Calculated properties

ordered Na<sub>0.5</sub>Li<sub>0.5</sub>MoO<sub>2</sub> (C2/m, no. 12)
functional: DFT (LDA)
remark: doubtful
mean density of states in a window of roughly ±0.2 eV centred on E<sub>F</sub>: 0.113 states/eV per atom

Sr<sub>2</sub>TiNbO<sub>6</sub> (P4/mmm, no. 123)
functional: AM05
mean density of states in a window of roughly ±0.2 eV centred on E<sub>F</sub>: 0.187 states/eV per atom

ordered Ti<sub>0.5</sub>Hf<sub>0.5</sub>Si (Pmmm, no. 47)
functional: SCAN
mean density of states in a window of roughly ±0.2 eV centred on E<sub>F</sub>: 0.466 states/eV per atom
mean carrier speed at the Fermi energy: 4.954 10⁵ m/s

GaSb (gallium(III) antimonide) (I-4m2, no. 119)
functional: DFT-PBEsol
mean density of states in a window of roughly ±0.2 eV centred on E<sub>F</sub>: 0.390 states/eV per atom
mean carrier speed at the Fermi energy: 12.10 10⁵ m/s
energy difference ΔE with respect to the wurtzite phase: 116.8 meV/atom

Zr<sub>4</sub>CN<sub>3</sub> (R-3m, no. 166), (10-10) biaxial strain, ε<sub>∥</sub> = +1.5%, ε<sub>⊥</sub> = 0
functional: DFT-PBE
mean density of states in a window of roughly ±0.2 eV centred on E<sub>F</sub>: 0.304 states/eV per atom

BaFe<sub>2</sub>SnO<sub>6</sub> (P4/mmm, no. 123)
functional: DFT-r2SCAN
remark: doubtful
mean density of states in a window of roughly ±0.2 eV centred on E<sub>F</sub>: 0.348 states/eV per atom

NiCuAl (P3m1, no. 156)
functional: DFT-PBE
mean density of states in a window of roughly ±0.2 eV centred on E<sub>F</sub>: 0.554 states/eV per atom
mean carrier speed at the Fermi energy: 4.787 10⁵ m/s

CuO (copper monoxide) (P4<sub>2</sub>/mmc, no. 131)
functional: r2SCAN+rVV10
mean density of states in a window of roughly ±0.2 eV centred on E<sub>F</sub>: 0.553 states/eV per atom
mean carrier speed at the Fermi energy: 2.969 10⁵ m/s